Calculated properties

thermal ALD of ScSi on Sc/Si-terminated ScSi(010) (axes c < a < b) from ScCp3, then SiH3Cl, doses: 10 Pa for 2 s then 100 Pa for 10 s, with 5 s purges by a mean-field microkinetic model on r2SCAN+rVV10//rev-vdW-DF2 (worse than guessing on published processes) (remark: this model missed its lab check; the model has no silicide that is richer in Si; the precursor already loosens a ligand as it lands; the model has no sink for the precursor's carbon, so any that stays limits growth; no growth of ScSi, with solid SiC favoured; that may be false, as this functional puts deposition too far uphill) → net per-cycle Sc growth at 200 °C 0.00 atoms/nm², net per-cycle Sc growth at 300 °C 0.00 atoms/nm², net per-cycle Sc growth at 400 °C 0.00 atoms/nm²